| formula | symmetry | system | expt. | method | result |
|---|---|---|---|---|---|
| Mg2P2O7·2H2O | P1 | - | - | r2SCAN | formation energy per atom -2.13 eV per atom |
| Ca2 Ir1 O6 Pb1 | P21, No. 4 | - | - | HSE06 | calculated minimum direct band gap 1.59 eV; crystallographic density Dx 7.18 g cm⁻³ |
| O2 Ti1 | Fd-3m, No. 227 | ISPIN = 1 | O2 Ti1 (rutile, P42/mnm): formation enthalpy -945 kJ/mol, or -3.26 eV/atom (298 K) | r²SCAN+U | formation energy per atom -3.10 eV per atom |
| Cu4 La1 Sr1 | F-43m, No. 216 | - | - | PBEsol | cell volume per atom 18.1 Å³ per atom |
| CaNi4P2 | P42/mnm | - | - | r²SCAN+rVV10 | cell volume per atom 12.6 Å³ per atom |
| Fe6 Mg5 O11 | C2, No. 5 | - | - | r²SCAN+U | magnetic moment per atom 0.00 μB/atom |
| Pb1 Te2 Tl2 | P-3m1, No. 164 | - | - | r²SCAN+rVV10 | formation energy per atom -0.37 eV per atom |
| B1 Li1 O2 | Cmc21, No. 36 | - | - | r²SCAN, harmonic | r2SCAN wavenumber of the lowest Γ-point optical phonon (negative when imaginary) 69 cm⁻¹; highest Γ-point phonon frequency without LO-TO splitting (r2SCAN) 1496 cm⁻¹; lowest cell-doubling phonon frequency (r2SCAN, negative if imaginary) -21 cm⁻¹; maximum phonon energy ħω_max (r²SCAN) 1602 cm⁻¹ |
| LaOSe | I4/mmm | - | - | PBE | cell volume per atom 22.6 Å³ per atom |
| bcc K | - | - | band gap 0 eV (bcc, a metal, no gap) | r²SCAN+rVV10 | calculated electronic band gap 0.00 eV |
| Cl1 Na3 O4 W1 | P4/nmm, No. 129 | - | - | HSE06 | calculated minimum direct band gap 6.30 eV |
| As1 Y1 Yb1 | I4/mmm, No. 139 | - | - | r2SCAN | crystallographic density Dx 7.25 g cm⁻³; energy above the convex hull of competing phases 170 meV atom⁻¹; E_coh 4.05 eV per atom; D(EF) 0.76 per eV per atom |